Calculated properties

La2Co2O7 in I-4, tetragonal by r2SCAN+U → NN Co–O separation 1.79 angstrom, NN La–O separation 2.25 angstrom
Mg2NiTa2O8 in C2/c, monoclinic by r2SCAN+U → E_hull 28 meV atom⁻¹, volumetric mass density 6.96 g/cc, spin-orbit-corrected formation energy per atom -2.881 eV/atom